First-principles data

We ran r2SCAN+U on KV₂O₄ (Pnma) and found that its largest atomic moment is 1.25 μB, its magnetisation is 0.46 T, its size of the spin polarisation at Fermi level is 100 % and its lead of parallel spins over the best other order is 12 meV per magnetic atom.